First-principles data

| formula | space group | theory | result |
|---|---|---|---|
| WCr2O6 | No. 60 | r²SCAN+U | net magnetic moment μ 0.00 μ_B/atom |
| Mg3Sb2As4 | No. 15 | r²SCAN+rVV10 | ρ_calc 4.05 g/cm^3; signed distance to the hull of all other phases (positive above) 123 meV/atom; cohesive energy E_c 2.91 eV per atom |
| Ti2NiLa4N7 | No. 131 | DFT-r2SCAN | volume per atom 15.2 Å^3/atom |
| Al2FeZnTe6 | No. 1 | r²SCAN+rVV10 | largest site-resolved magnetic moment 3.29 μ_B; J_s 0.00 T; magnitude of the spin polarisation P at the Fermi energy 0.00 %; energy of the lowest non-ferromagnetic order relative to the ferromagnetic state -67 meV per magnetic atom |